First-principles data

## Si2N2O (space group Cmc21, #36), aluminum–aluminum complex (Al_{Si}–Al_{Si}), charge -1, spin 1/2, about C1 symmetry, nucleus: Al with 1 O at 1.70 Å and 3 N at 1.81 to 1.88 Å, part of the defect, 1.88 Å from the atom with the most spin
HSE06 results
remark: the isotropic part lacks core polarization
isotropic ²⁷Al HFCC: -23.7 MHz
axial part b of the aluminum-27 hyperfine interaction (A∥ = A_iso + 2b): 0.80 MHz

## AlN, oxygen–lithium complex (O_{N}–Li_{Al}), charge +1, spin 1, about Cs symmetry, nucleus: Al with 4 N at 1.87 to 1.89 Å, 1.89 Å from the atom with the most spin, mean of 2 alike, the higher in isotropic coupling's size of 2 such
PBEsol on HSE06 geometries results
remark: the isotropic part lacks core polarization
isotropic ²⁷Al HFCC: -10.3 MHz
axial part b of the aluminum-27 hyperfine interaction (A∥ = A_iso + 2b): 0.29 MHz